Calculated properties

PBEsol on r2SCAN geometries predicts that amorphous Ru80P20 with one Ru atom replaced by Y (arithmetic mean over sites) (remark: the same calculation in r2SCAN missed its lab check; a learned potential made the glass; only 1 site gave a value; sites were chosen for an easy hop of the host's atom) has a relative activation energy for vacancy hopping vs Ru (barrier difference less binding) of -0.44 eV.
PBEsol on r2SCAN geometries predicts that amorphous Ru50Zr50 with one Ru atom replaced by Zr (arithmetic mean over sites) (remark: the same calculation in r2SCAN missed its lab check; a learned potential made the glass; only 1 site gave a value; sites were chosen for an easy hop of the host's atom) has a relative activation energy for vacancy hopping vs Ru (barrier difference less binding) of -0.38 eV.
RPBE on r2SCAN geometries gives amorphous Ru50Zr50 with one Ru atom replaced by Nb (arithmetic mean over sites) (remark: the same calculation in r2SCAN missed its lab check; a learned potential made the glass; some hops differ from the host atom's; sites were chosen for an easy hop of the host's atom) a relative activation energy for vacancy hopping vs Ru (barrier difference less binding) of 0.55 eV.